Computed values

[PBEsol] Cs2Te3 (Cmc21): lattice parameter along the a axis = 8.344 angstrom, unit-cell parameter b = 12.20 angstrom, unit-cell parameter c = 8.373 angstrom, ρ = 5.057 g cm⁻³, avg. NN distance rNN = 3.215 angstrom
[PET-OMAD-S (machine-learned potential)] yttrium nitride (P63/mmc), B4-type starting model: formation energy from the elements = -1.8 eV per atom; vs expt.: YN (cubic, Fm-3m): formation enthalpy -299.2 kJ/mol (298 K)
[PBEsol] Co5Pd3 (Pm), +1% biaxial strain in the (100) plane: net magnetization = 1.2 μB per atom
[PET-OMAD-S+D3(BJ) (machine-learned potential)] GaBNAs (P-6m2), uniaxially strained by -1% along [11-20] (remark: without LO-TO splitting): highest-frequency Γ mode without LO–TO splitting = 926 1/cm
[PET-OMAD-S+D3(BJ) (machine-learned potential)] tetradymite-type Sb2SeTe2 (R-3m), +1.6% isotropic strain within the (0001) plane: E_strain = 1.935 meV atom⁻¹, ⟨σ∥⟩ (tension positive) = 0.705 GPa
[PET-MAD-S 1.6 (machine-learned potential)] AlBAs2 (R3m), uniaxially strained by +2.4% along [1-100]: mean atomic volume = 19 Å³ per atom
[r2SCAN] BaFe2PbO6 (P4/mmm), -1.6% isotropic strain within the (001) plane: net magnetization = 0.8 μB per atom
[PBEsol] NiZrO3 (R3c): largest single-site spin moment (m_max) = 1.370 Bohr magnetons
[PBE] Ag2Co2AlGaO6 (Pmm2), +1.2% isotropic strain within the (001) plane (remark: not the ground state): mean atomic volume = 12 Å³ per atom
[r2SCAN] Mn5Si3-type Y5Si3, uniaxially strained by -1% along [0001]: electronic DOS in a window of about ±0.4 eV centered on the Fermi energy = 0.559 states/eV per atom, E_strain = 0.864 meV atom⁻¹, σ (uniaxial, tension positive) = -1.163 GPa
[LDA] hexagonal diamond Si (P63/mmc), +1% uniaxial strain along [1-100], other dimensions held: E_strain = 1.171 meV atom⁻¹, σ (uniaxial, tension positive) = 1.909 GPa
[PBEsol] SnGe3O8 (Cmmm), uniaxially strained by +2.4% along [010]: electron band mass = 0.20 mₑ
[GFN1-xTB (tight binding)] TiO2 (Fd-3m), -1.2% biaxial strain in the (001) plane: E_strain = 1.098 meV atom⁻¹, ⟨σ∥⟩ (tension positive) = -0.698 GPa
[LDA (VWN)] Mn3Co2Ni (P4/mmm): net magnetization = 2.1 μB per atom
[PBE] monoclinic indium germanate, pressurized to 3 GPa: longest center-to-vertex distance in the Ge coordination polyhedron = 1.785 angstrom, dilatation ΔV/V = -2.214 %
[PET-OMAD-S (machine-learned potential)] Cu3AsP2Cl2 (Fmm2) (remark: without LO-TO splitting): highest-frequency Γ mode without LO–TO splitting = 358 1/cm
[PBE] Ge4SSeTe2 (C2/m): formation energy from the elements = -0.1 eV per atom
[HSE06@PBE] GaB3N2P2 (Pmm2): theoretical smallest valence-to-conduction band gap at the same k-point = 2.223 eV
[EAM (force field)] Ta2W3 (Fmmm), uniaxially strained by -2% along [100]: mean atomic volume = 16 Å³ per atom
[LDA] InAl3O6 (Cm) (remark: doubtful: it includes the strain energy of another functional's geometry): formation energy from the elements = -2.8 eV per atom
[revPBE] Pb8SSe7 (Pmmm) (remark: doubtful): directional harmonic mean hole mass ⟨1/mh*⟩⁻¹ = 0.117 mₑ
[r2SCAN] ZrNbMo2N4 (P2/m), -0.75% isotropic strain within the (001) plane: electronic DOS in a window of about ±0.2 eV centered on the Fermi energy = 0.303 states/eV per atom, E_strain = 2.319 meV atom⁻¹, ⟨σ∥⟩ (tension positive) = -4.779 GPa
[Stillinger-Weber (force field)] CdHgZnS3 (P3m1), -3.6% isotropic strain within the (0001) plane: lowest zone-center optical phonon frequency (negative if imaginary) = 52.51 1/cm
[PET-OMAD-S (machine-learned potential)] AlCu (P4/mmm), ε_biax = +2% in the (110) plane, all other strains zero (remark: doubtful: it relaxed to a cell whose proportions differ from the given one's by over 8%; without LO-TO splitting): highest-frequency Γ mode without LO–TO splitting = 235 1/cm